First-principles data

Calculations on C hopping between interstitial positions in hexagonal NbN (space group P-6m2) (at rest C takes a site of N and pushes that atom out, at the highest saddle for diffusion in three dimensions, C next to 3 Nb and 4 N) with r2SCAN yield a d_min(C-Nb) of 1.91 Å, a d_min(C-N) of 1.98 Å, a distance between the C atom and the closest Nb site of the perfect lattice of 1.67 Å and a C hop length of 0.68 Å.